First-principles data

MgCd2Te3 in P3m1, (11-20) surface, 9.3 Å film by SevenNet-0 (machine-learned potential) → E_surf 0.21 J m⁻²